{"formula": "2H-phase MoS₂ (P63/mmc) with 3.12% Ta-for-Mo substitution (dopant concentration 5.8×10²⁰ cm⁻³)", "case": "layered bulk, neutral dopants in a periodic supercell, undoped r2SCAN+rVV10 lattice parameters, without SOC", "xc": "HSE06 on r²SCAN+rVV10 geometries", "remark": "this method missed its lab check", "optical effective mass along c (undoped host with as many holes in rigid bands) [m_e]": 1.02, "optical effective mass perpendicular to c (undoped host with as many holes in rigid bands) [m_e]": 0.711}
{"formula": "Zn-site-doped ZnO (P63mc, [Ge]/([Ge]+[Zn]) = 2.78%, N_Ge = 1.2×10²¹ cm⁻³)", "case": "periodic doping, neutral charge state, lattice vectors held at pristine r2SCAN values, 3m symmetry at the dopant, SOC off", "xc": "r²SCAN", "remark": "the same calculation in HSE06 missed its lab check; another form is close in energy, and other methods may prefer it", "optical effective mass along c (undoped host with as many electrons in rigid bands) [m_e]": 0.551, "optical effective mass perpendicular to c (undoped host with as many electrons in rigid bands) [m_e]": 0.573}
{"formula": "2H-phase MoTe₂ (P63/mmc) with 1% Sb-for-Te substitution (dopant concentration 2.6×10²⁰ cm⁻³)", "case": "layered bulk, neutral dopants in a periodic supercell, undoped r2SCAN+rVV10 lattice parameters, without SOC", "xc": "TASK on r²SCAN+rVV10 geometries", "remark": "the same calculation in HSE06 missed its lab check", "optical effective mass along c (undoped host with as many holes in rigid bands) [m_e]": 1.67, "optical effective mass perpendicular to c (undoped host with as many holes in rigid bands) [m_e]": 0.932}
{"formula": "2H-WS2 (P63/mmc) with Sb on 1% of the S sites (3.7×10²⁰ cm⁻³)", "case": "bulk layered crystal, periodic array of neutral dopants, at the undoped r2SCAN+rVV10 lattice, no spin-orbit coupling", "xc": "r²SCAN on r²SCAN+rVV10 geometries", "remark": "the same calculation in HSE06 missed its lab check", "optical effective mass along c (undoped host with as many holes in rigid bands) [m_e]": 0.788, "optical effective mass perpendicular to c (undoped host with as many holes in rigid bands) [m_e]": 0.679}